DFT results

zinc-blende AlAs (space group F-43m), Te on As's site next to interstitial H, charge 0, atom: Te with 4 Al at 2.66 to 3.13 Å, part of the defect; r²SCAN; ground-state partial charge on tellurium from Bader analysis: -1.36 e
CdTe, silver on the cadmium site paired with indium on the cadmium site, net charge 0 e; r²SCAN; QTAIM charge of a single Te atom 1.6 Å away from the defect centre: -0.52 e; ⟨q_Bader⟩ over 2 Te atoms at 3.6 Å from the defect centre: -0.53 e; ⟨q_Bader⟩ over 2 Te atoms at 3.7 Å from the defect centre: -0.60 e; ⟨q_Bader⟩ over 4 Cd atoms at 4.0 Å from the defect centre: 0.59 e; QTAIM charge of a single Te atom 4.8 Å away from the defect centre: -0.53 e; QTAIM charge of a single Te atom 4.9 Å away from the defect centre: -0.60 e